Task: estimate the DFT-r2SCAN result for Ag2PO4 in Fddd, #70.
Answer: net magnetic moment μ 0.14 Bohr magnetons per atom

Task: estimate the DFT-r2SCAN result for La2PdPt4Ge3 in P-4m2.
Answer: absorptive part of the interband relative permittivity at 3 eV 9.8 and absorptive part of the interband relative permittivity at 5 eV 8.1

Q: What does DFT-HSE06 give for Bi2AuSe2 in P21/m?
A: The calculated energy band gap is 0.00 eV.

Q: What does r2SCAN shifted to the HSE06 gap give for lithium titanium osmium oxide (Li4TiOsO6) in C2, #5?
A: The calculated absorption edge offset above Eg is 0.13 eV, the photon energy at which the direct absorption coefficient reaches 10 μm⁻¹ is 2.81 eV, the linear absorption coefficient (direct transitions, 589 nm) is 0.00 per μm and the ideal solar cell efficiency η (thickness L = 0.5 μm, direct absorption) is 14.4 %.

Task: estimate the DFT-r2SCAN result for calcium silver antimonide (CaAgSb) in P-62m, #189.
Answer: solar absorptance of an opaque sample 56 %, luminous transmittance of a 10 nm thick film 21 %, hyperbolic window width 0.00 eV and average interband contribution to Im(ε) in the 800–2500 nm range 2.3

Q: What does DFT-r2SCAN give for the Ta-V-Al compound Ta3V8Al in R3m, #160?
A: The average volume per atom is 14.8 Å^3/atom.

Task: estimate the DFT-r2SCAN result for titanium copper telluride (Ti6CuTe2) in P-62m, #189.
Answer: shear modulus μ 63.6 GPa, Young's modulus E 163 GPa, transverse contraction ratio 0.28, D_calc 6.35 g cm⁻³, B 123 GPa and Ranganathan–Ostoja-Starzewski anisotropy index 0.04

Q: What does r2SCAN+rVV10 give for potassium lanthanum uranium telluride (K3La3UTe8) in R-3m, #166?
A: The modulus of the U atomic spin moment with SO coupling is 2.02 μ_B and the total spin moment M_spin with spin–orbit coupling (SOC) is 1.91 μB per formula unit.